DFT results

Q: What does transition-state theory on HSE06-D3(BJ)//r²SCAN+rVV10 with a ωB97M-V cluster correction give for the etch step (*O)3Si(OH) + HF(g) → (*O)3SiF + H2O(g) (HF replacing OH, with a neighbouring group of the surface as the proton's relay) on α-quartz SiO2(10-10) with 7.6 vicinal silanols per nm² (1.31 nm² cell) (remark: r2SCAN+rVV10 missed its lab check on barriers; a higher saddle may lie on the way)?
A: The log10 of the reaction rate per free site in s⁻¹ from the gas phase at 1 Torr and 25 °C is -16.0, the log10 of the reaction rate per free site in s⁻¹ from the gas phase at 1 Torr and 250 °C is -8.2, the log10 of the reaction rate per free site in s⁻¹ from the gas phase at 1 Torr and 600 °C is -4.1, the log₁₀[k(25 °C)/s⁻¹] for reaction from the adsorbed complex is -15.7, the log₁₀[k(250 °C)/s⁻¹] for reaction from the adsorbed complex is -3.7 and the log₁₀[k(600 °C)/s⁻¹] for reaction from the adsorbed complex is 2.7.

Task: estimate the transition-state theory on HSE06-D3(BJ)//r²SCAN+rVV10 result for the etch step (*Si)2(*SiF)SiF + HF(g) → (*Si)(*SiF)SiF2 + *SiH (HF breaking the Si-Si back bond; biaxially strained by +2%) on F-terminated Si(100)-(2×1) (one F per dimer atom) (A_cell = 1.23 nm²) (remark: r2SCAN+rVV10 missed its lab check on barriers).
Answer: log10 of the reaction rate per free site in s⁻¹ from the gas phase at 1 Torr and 25 °C -18.0, log10 of the reaction rate per free site in s⁻¹ from the gas phase at 1 Torr and 250 °C -9.0, log10 of the reaction rate per free site in s⁻¹ from the gas phase at 1 Torr and 600 °C -4.1, log₁₀[k(25 °C)/s⁻¹] for reaction from the adsorbed complex -13.7, log₁₀[k(250 °C)/s⁻¹] for reaction from the adsorbed complex -2.6 and log₁₀[k(600 °C)/s⁻¹] for reaction from the adsorbed complex 3.2